DFT results

Formula & Space group & Case & Theory & Remark & m$_e$* [m0] \\
\hline
rhombohedral aluminum carbide & - & uniaxially strained by +2.4% along [1$\bar{1}$00], zero transverse strain & DFT-PBE & doubtful & 0.33 \\
In1 La1 O4 Sr1 & #107 & - & DFT-PBEsol & - & 0.37 \\